Simulation summary

formula & space group & functional & result & observed \\
\hline
NiSiSe & Pca2$_1$ & r²SCAN shifted to the HSE06 gap & calculated optical absorption onset relative to E$_g$ 0.59 eV; absorption threshold for vertical transitions at α = 10 μm⁻¹ 1.38 eV; direct optical absorption coefficient α at λ = 589 nm 45 per μm; η$_{max}$ of an ideal 0.5 μm thick solar cell (direct transitions only) 5.5 % & - \\
ZrO$_2$ (zirconia) & Pnma & DFT-r2SCAN & bulk modulus K 159 GPa & bulk modulus = 316 GPa (OII) \\
NbV4W3 & Pmmm & DFT-r2SCAN & electronic density of states N(E$_F$) with SO coupling 1.07 per eV per atom; cohesive energy E$_c$ including the spin-orbit interaction 5.99 eV atom⁻¹ & - \\
MgAgZn$_4$ & F$\bar{4}$3m & DFT-r2SCAN & volume-specific absorption cross-section σ$_{abs}$/V of a small sphere in H₂O (400–700 nm) 7.7 μm²/μm³; volume-specific absorption cross-section σ$_{abs}$/V of a small sphere in H₂O (700–1350 nm) 3.0 μm²/μm³ & - \\